Simulation summary

Calculations on hexagonal SrHfCu10 (space group P6/mmm, no. 191) (+1.5% biaxial strain in the (10-10) plane) with GGA-PBEsol yield a lattice constant c of 8.179 Å, a density of 8.671 g/cm³, a mean distance to the nearest neighbour of 2.520 Å, a shortest distance from Hf to its first shell of neighbours of 2.812 Å and a longest distance from Hf to its first shell of neighbours of 3.208 Å. With GGA-PBE, we obtain for tetragonal Pt2CuIn (space group P4/mmm, no. 123) (+1% uniaxial strain along [100]) a lattice constant c of 3.816 Å, a density of 14.84 g/cm³, a mean distance to the nearest neighbour of 2.785 Å, a shortest distance from Pt to its first shell of neighbours of 2.785 Å, a longest distance from Pt to its first shell of neighbours of 2.887 Å and a mean transverse strain of -0.374 %. Calculations on hexagonal La2O2S (space group P-3m1) (+2.4% biaxial strain in the (10-10) plane) with GGA-PBEsol yield a lattice constant c of 7.036 Å, a density of 5.763 g/cm³, a mean distance to the nearest neighbour of 2.513 Å, a shortest distance from S to its first shell of neighbours of 3.014 Å, a longest distance from S to its first shell of neighbours of 3.071 Å and a strain normal to the (10-10) plane of -2.108 %. Experiment gives unstrained La2O2S (Ce2O2S type, P-3m1) a = 4.04, c = 6.89 Å. Experiment gives unstrained La2O2S (hexagonal, P-3m1) a density of 5.81 g/cm³. Calculations on Sr2HfRuO6 (space group I4/m) (-2.4% uniaxial strain along [110]) with GGA-PBE yield a lattice constant c of 8.186 Å, a density of 7.062 g/cm³, a mean distance to the nearest neighbour of 2.121 Å, a shortest distance from O to its first shell of neighbours of 1.959 Å, a longest distance from O to its first shell of neighbours of 2.076 Å and a mean transverse strain of 0.485 %. With GGA-PBEsol, we obtain for orthorhombic LaHfCoAu (space group Amm2, no. 38) (remark: doubtful) a lattice constant c of 9.919 Å and a mean distance to the nearest neighbour of 2.561 Å. With r²SCAN+D3(BJ), we obtain for trigonal Ga6Al2TeSe7 (space group P3m1, no. 156) (-0.5% biaxial strain in the (10-10) plane) a lattice constant c of 32.32 Å, a density of 4.771 g/cm³, a mean distance to the nearest neighbour of 2.459 Å, a shortest distance from Al to its first shell of neighbours of 2.446 Å, a longest distance from Al to its first shell of neighbours of 2.479 Å and a strain normal to the (10-10) plane of 0.203 %. Calculations on tetragonal CuSbN2 (space group I-42d, no. 122) with DFT-LDA (remark: doubtful) yield a lattice constant c of 9.485 Å and a mean distance from the Sb site to its 4 nearest neighbours of 2.039 Å. Calculations on hexagonal LuH3O3 (space group P63, no. 173) (+1.5% biaxial strain in the (11-20) plane) with GGA-PBEsol yield a lattice constant c of 3.472 Å, a density of 6.596 g/cm³, a mean distance to the nearest neighbour of 1.172 Å, a shortest distance from Lu to its first shell of neighbours of 2.324 Å, a longest distance from Lu to its first shell of neighbours of 2.805 Å and a strain normal to the (11-20) plane of -1.370 %. Calculations on Cd2ZnS3 (space group I-4m2) (+1% uniaxial strain along [100]) with r2SCAN meta-GGA yield a lattice constant c of 17.22 Å, a density of 4.566 g/cm³, a mean distance to the nearest neighbour of 2.451 Å, a shortest distance from Cd to its first shell of neighbours of 2.535 Å, a longest distance from Cd to its first shell of neighbours of 2.538 Å and a mean transverse strain of -0.338 %. Calculations on Mn2SSe (space group P3m1) (+1.6% biaxial strain in the (10-10) plane) with GGA-PBEsol (remark: not the ground state) yield a lattice constant c of 6.642 Å, a density of 3.952 g/cm³, a mean distance to the nearest neighbour of 2.436 Å, a shortest distance from Mn to its first shell of neighbours of 2.406 Å, a longest distance from Mn to its first shell of neighbours of 2.555 Å and a strain normal to the (10-10) plane of -1.881 %. With GGA-PBE, we obtain for tetragonal YCu4Al8 (space group I4/mmm, no. 139) (+1% biaxial strain in the (100) plane) a lattice constant c of 5.195 Å, a density of 4.590 g/cm³, a mean distance to the nearest neighbour of 2.636 Å, a shortest distance from Y to its first shell of neighbours of 3.041 Å and a longest distance from Y to its first shell of neighbours of 3.379 Å. As measured, unstrained YCu4Al8 (CeMn4Al8 type, I4/mmm) has a = 8.72, c = 5.16 Å. Calculations on CdI2-type nickel dioxide with PBE+D3(BJ) (remark: doubtful) yield a lattice constant c of 4.430 Å.